* PbPo2Tl2 in R-3m: HSE06 computed band gap 0.63 eV
* Sc4Zn2InGa in R-3m: r2SCAN computed band gap 0.00 eV
* Ba2Cu5GdS6 in C2/m: HSE06 computed band gap 1.82 eV
* Au6MgZn2 in P-3m1: HSE06 computed band gap 0.00 eV
* BeCd4S5 in I-4: GW (G₀W₀@r²SCAN) computed band gap 2.91 eV
* C13H9Cl2NO3S in P-1: HSE06 computed band gap 4.53 eV
* AlCo2GaIr2Mn2 in P-4m2: r2SCAN computed band gap 0.00 eV
* Cs4Pa3S12U in Im-3m: HSE06 computed band gap 1.75 eV
* Cd3TeSe2 in Fdd2: HSE06 computed band gap 1.44 eV
* Br4CoCs2 in P21/m: HSE06 computed band gap 4.24 eV
* BaCa2O8P2 in R-3: r2SCAN computed band gap 6.43 eV
* GaNi3Rh3 in R-3: r2SCAN computed band gap 0.00 eV
* C3H4CuN3S in P21/c: HSE06 computed band gap 3.76 eV
* Ag5Br8Ni in Immm: r²SCAN+U+rVV10 computed band gap 0.00 eV
* K2TbScTe4 in P2/m: r²SCAN+rVV10 (remark: 4f levels left out) computed band gap 1.24 eV
* ZnGa12Al6 in R-3: r2SCAN computed band gap 0.00 eV
* Rb2KHg2Cl7 in I4/mmm: HSE06 computed band gap 1.63 eV
* CuKSe3Ti in P21/m: HSE06 computed band gap 0.72 eV
* InSSe in P21/c: HSE06 computed band gap 2.12 eV
* TiWC in P21/c: r2SCAN computed band gap 0.00 eV
* GeNpO5Tl in C2/c: HSE06 computed band gap 2.56 eV
* YScCu3 in Cmcm: r2SCAN computed band gap 0.00 eV
* Cl3IW in C2/m: HSE06 computed band gap 1.17 eV
* As2In2O7Rb2 in P-3m1: HSE06 computed band gap 4.31 eV